According to r²SCAN, a platinum-for-copper substitution in chalcopyrite copper aluminium ditelluride (1 of 8 replaced) has a lattice constant a of 6.027 Å, a lattice constant c of 12.10 Å, a mean distance from the doped site to its 4 nearest neighbours of 2.623 Å and a change in volume per atom of 0.268 %.